First-principles data

Formula  Symmetry  Method  Directionally averaged hole effective mass (harmonic mean) [m0]
Cd5S4Te  I-4  DFT (LDA)  0.247